PBEsol predicts that Sc₆Si₂C(111) (space group No. 225) (10.0 Å thick) has a DOS near E_F (about ±0.2 eV) of 1.131 states/eV per atom. r2SCAN predicts that Ti₂WCu(110) (space group No. 123) (8.9 Å thick) has a DOS near E_F (about ±0.2 eV) of 0.964 states/eV per atom. HSEsol predicts that CuInGa₃(010) (space group No. 11) (5.8 Å thick) has a DOS near E_F (about ±0.2 eV) of 0.320 states/eV per atom. optB88-vdW predicts that RhAuGa₃ (space group No. 12) has a DOS near E_F (about ±0.2 eV) of 0.369 states/eV per atom.